Simulation summary

When a substitutional titanium impurity at the hafnium site (TiHf) in ferroelectric orthorhombic HfO2 (μ_tot(q = +2) = 2 μB, μ_tot(q = +1) = 1 μB) is calculated with r²SCAN (remark: the same atoms are lower as another defect; one charge would lose its carrier to a band), the configuration-coordinate difference ΔQ between the q = +2 and q = +1 equilibrium geometries is 2.84 amu^½ Å and the largest atomic displacement between the +2 and +1 charge states is 0.14 Å.